{"compound": "silicon (100) surface, 2×1 dimer reconstruction, with one hydrogen atom on each dimer atom", "system": "reaction Si-H* + BCl3 → Si-Cl* + BHCl2, surface cell area 1.18 nm², p = 10 Pa", "method": "transition-state theory on optB88-vdW//r²SCAN+rVV10", "remark": "r2SCAN+rVV10 missed its lab check on sticking probabilities", "lg(r_net / s⁻¹) per site, competing pathways excluded, T = 150 °C": -3.3, "lg(r_net / s⁻¹) per site, competing pathways excluded, T = 250 °C": -2.6, "lg(r_net / s⁻¹) per site, competing pathways excluded, T = 350 °C": -2.1, "lg(r_net / s⁻¹) per site, competing pathways excluded, T = 450 °C": -1.7}
{"compound": "bare amorphous InGaZnO4", "system": "Cl atom (bonded to Ta, and to Zn of the surface) of intact adsorbed TaCl5, coverage 0.86 per nm²", "method": "r²SCAN+rVV10", "remark": "one small patch, and a learned potential made the glass; partly dissociated, with a bond stretched by over 18%; a bond of the surface opens", "internuclear distance of the chlorine-tantalum bond [Å]": 2.65, "bond length between adsorbate Cl and surface Zn [Å]": 2.30, "Δz above the uppermost heavy atom of the adsorbate-free surface [Å]": 0.4}
{"compound": "gas-phase reaction Si(OCH3)3(CH2CH2CH3) + Si(O)(OSiH3)3 → Si(OCH3)3(CH2CHCH3) + Si(OH)(OSiH3)3", "system": "second reactant: a molecular model of a non-bridging oxygen, which is an Si-O radical; surface modeled: silica", "method": "ωB97M-V//ωB97X-D3(BJ)", "remark": "not checked against measurements", "enthalpy of reaction at 298 K [kJ mol⁻¹]": -108.5, "Gibbs free energy change for the reaction at 100 °C and 1 bar [kJ mol⁻¹]": -110.6, "Gibbs free energy change for the reaction at 200 °C and 1 bar [kJ mol⁻¹]": -111.7, "Gibbs free energy change for the reaction at 300 °C and 1 bar [kJ mol⁻¹]": -113.0, "Gibbs free energy change for the reaction at 400 °C and 1 bar [kJ mol⁻¹]": -114.6}
{"compound": "the gas-phase reaction SiCl2(py) → SiCl2 + pyridine", "system": "py: pyridine", "method": "a collision-limit estimate on PBE0-D3(BJ)", "remark": "not checked against measurements", "log10(k∞,max/s⁻¹) at 200 °C": 6.5, "log10(k∞,max/s⁻¹) at 300 °C": 8.6, "log10(k∞,max/s⁻¹) at 400 °C": 10.0}
{"compound": "β-Si3N4", "space_group": "#176", "system": "O_N–Va_N, charge +1, spin 1/2, on the N site with 3 Si at a mean 1.73 Å and the N site with 3 Si at a mean 1.74 Å, about Cs symmetry, nucleus: N with 3 Si at 1.72 to 1.74 Å, 3.52 Å from the atom with the most spin, mean of 2 alike", "method": "r²SCAN on HSE06 geometries", "remark": "this charge is never the stable one; in a test radical the isotropic part was over 25% off the all-electron value", "¹⁴N isotropic hyperfine coupling constant [MHz]": 10.9, "dipolar hyperfine coupling T of ¹⁴N (A∥ = A_iso + 2T) [MHz]": 2.11}
{"compound": "the aqueous cleavage of the B-O bond of [B(OH)F2-OSiH3]⁻ (a cluster model of borosilicate glass) by HF with H3O⁺", "system": "3 further explicit waters, etchant at 1 mol/L, its parts already together, dissociative path", "method": "ωB97M-V/SMD//B3LYP-D4", "remark": "this method missed its lab check", "Gibbs energy of activation at 25 °C taken as the largest increase from the reactants or any preceding minimum [kJ mol⁻¹]": 41.9, "log10 of the Eyring rate constant per bond (s⁻¹) at 25 °C and 1 M preassociated etchant": 5.4}
{"compound": "PtSi", "space_group": "#62", "system": "freestanding (100) thin film (t = 1.12 nm), 16 atomic layers thick, Si surface and Pt subsurface layers 0.96 Å apart on each side before relaxation, [010] transport at 300 K, resolved by projection onto atom-centered spheres", "method": "DFT-r2SCAN", "fraction of the ballistic conductance carried by layer 1 from the top (Si) [%]": 4.5, "fraction of the ballistic conductance carried by layer 2 from the top (Pt) [%]": 11.4, "fraction of the ballistic conductance carried by layer 3 from the top (Pt) [%]": 10.7, "fraction of the ballistic conductance carried by layer 4 from the top (Si) [%]": 2.8, "fraction of the ballistic conductance carried by layer 5 from the top (Si) [%]": 2.7, "fraction of the ballistic conductance carried by layer 6 from the top (Pt) [%]": 8.9}
{"compound": "the reaction Rh(chd)* + O* → Rh* + cyclo[CH(O)CHCH2CH2CHCH]* on Rh(211)", "system": "chd: 1,3-cyclohexadiene", "method": "harmonic transition-state theory on r²SCAN+rVV10//rev-vdW-DF2", "remark": "the same calculation in rev-vdW-DF2 missed its lab check on barriers; the barrier may be too low, as DFT didn't follow the whole path; the slab's lower magnetic state isn't used", "lg(k_f/s⁻¹) at 200 °C, site-normalised, unit coverages": -16.3, "lg(k_f/s⁻¹) at 300 °C, site-normalised, unit coverages": -11.2, "lg(k_f/s⁻¹) at 400 °C, site-normalised, unit coverages": -7.6, "log10 of the backward rate constant in site⁻¹ s⁻¹ at 300 °C and unit coverages": 1.8}